Simulation summary

IrRu9 in No. 187 | BEEF-vdW | DOS within ~0.2 eV of E_F 0.881 states/eV per atom
Nb3Ti3Ge4 in No. 38, (001) biaxial strain, ε = +2% | BEEF-vdW | DOS within ~0.2 eV of E_F 0.424 states/eV per atom | energy difference ΔE with respect to the unstrained lattice 10.58 meV/atom | average in-plane stress (σ_xx + σ_yy)/2 (tensile > 0) 5.105 GPa
La2Mg in No. 139, pressure: 6 GPa | r2SCAN | DOS within ~0.2 eV of E_F 0.899 states/eV per atom | Fermi velocity averaged over the Fermi surface 4.258 10⁵ m/s
Ba2IrPtIn4 in Amm2, +1% uniaxial strain along [010] | r2SCAN (remark: doubtful) | DOS within ~0.2 eV of E_F 0.383 states/eV per atom
Hf2WAl2Ga in C2/m, +6.75% shear strain between [001] and [010] | PBEsol+SOC | DOS within ~0.2 eV of E_F 0.670 states/eV per atom
AlGa3NAs3 in No. 25 | PBEsol+D3 | DOS within ~0.2 eV of E_F 0.032 states/eV per atom
FeCoPtNi in P2/m, +2% biaxial strain in the (100) plane | WC | DOS within ~0.2 eV of E_F 0.860 states/eV per atom | Fermi velocity averaged over the Fermi surface 3.294 10⁵ m/s | spin polarization near the Fermi level -53.18 % | largest atomic spin magnetic moment 2.912 μ_B
Nb5Ta in P-62m | WC | DOS within ~0.2 eV of E_F 1.375 states/eV per atom
Ti4CoHg in P4/mmm | WC | DOS within ~0.2 eV of E_F 0.710 states/eV per atom | spin polarization near the Fermi level -1.21 % | largest atomic spin magnetic moment 0.489 μ_B | magnetocrystalline anisotropy energy (positive for an easy axis) 0.000 meV/atom | MCA energy density (+ easy axis, − easy plane) -0.004 MJ/m³ | μ_orb of the most magnetic element 0.019 μ_B
rhombohedral Bi in No. 166 | HSE12s (remark: doubtful: the k-mesh, or the interpolation on it, may be too coarse) | DOS within ~0.2 eV of E_F 0.049 states/eV per atom
Ga2NbTiAs2 in No. 99 | TM | DOS within ~0.2 eV of E_F 0.485 states/eV per atom
SnFe4C2Se in No. 187 | r2SCAN | DOS within ~0.2 eV of E_F 0.669 states/eV per atom | spin polarization near the Fermi level -31.17 % | largest atomic spin magnetic moment 2.727 μ_B